Computed values

## α-Al₂O₃ (space group R-3c), Rhᵢ center, charge +2, spin 1/2, about Ci symmetry, nucleus: Al with 6 O at 1.82 to 1.99 Å, 3.73 Å from the atom with the most spin, mean of 2 alike
hybrid DFT (HSE06) results
remark: the isotropic part lacks core polarization
principal ²⁷Al hyperfine coupling of smallest magnitude: 5.69 MHz
intermediate-magnitude principal value of the ²⁷Al hyperfine tensor: 5.98 MHz
aluminum-27 A-tensor principal value with the largest magnitude: 9.17 MHz

## wurtzite AlN, Na_Al center, charge 0, spin 1, about Cs symmetry, nucleus: Al with 4 N at 1.87 to 1.89 Å, 1.89 Å from the atom with the most spin, mean of 2 alike
hybrid DFT (HSE06) results
remark: the isotropic part lacks core polarization
principal ²⁷Al hyperfine coupling of smallest magnitude: -12.9 MHz
intermediate-magnitude principal value of the ²⁷Al hyperfine tensor: -14.2 MHz
aluminum-27 A-tensor principal value with the largest magnitude: -14.5 MHz

## sinoite (N₂OSi₂), (Al_Si + Al_Si) complex, charge 0, spin 1, about C1 symmetry, nucleus: Al with 1 O at 1.68 Å and 3 N at 1.79 to 1.89 Å, part of the defect, 1.86 Å from the atom with the most spin
hybrid DFT (HSE06) results
remark: the isotropic part lacks core polarization
principal ²⁷Al hyperfine coupling of smallest magnitude: -23.7 MHz
intermediate-magnitude principal value of the ²⁷Al hyperfine tensor: -24.3 MHz
aluminum-27 A-tensor principal value with the largest magnitude: -25.3 MHz

## rutile GeO2 (space group P42/mnm), Al on Ge's site next to a vacancy of O, charge 0, spin 1/2, about C2v symmetry, nucleus: Al with 5 O at 1.77 to 1.86 Å, part of the defect, 3.72 Å from the atom with the most spin
hybrid DFT (HSE06) results
remark: this charge is never the stable one; the isotropic part lacks core polarization
principal ²⁷Al hyperfine coupling of smallest magnitude: 1.94 MHz
intermediate-magnitude principal value of the ²⁷Al hyperfine tensor: 2.10 MHz
aluminum-27 A-tensor principal value with the largest magnitude: 5.84 MHz